Simulation summary

Sc3SnB (Pm-3m), (100) surface / GGA-PBEsol / surface energy: 1.46 J/m2
Ag2CdSiO4 (I-4), (101) surface / r²SCAN / surface energy: 0.55 J/m2
Pb2TiPoO6 (C2/m) / HSE / net magnetic moment: 0.00 μB/atom
As2Te3 (Pnn2) / r2SCAN+rVV10 / net magnetic moment: 0.00 μB/atom
BiCl6Lu (R3) / GGA-PBEsol / shear modulus: 2 GPa / Young's modulus: 6 GPa
C4TiV3 (R-3m), spin-orbit: if heavy / r2SCAN with the coupling to phonons / Sommerfeld coefficient γ in r2SCAN, with any correction for spin-orbit coupling: 17.05 mJ/(mol K²)
(1 0 0) Ca3O4Y surface (I4/mmm) / GGA-PBEsol / work function: 2.80 eV
β-LiO2Rh / TASK / calculated excess of the least direct gap over the band gap in TASK: 0.00 eV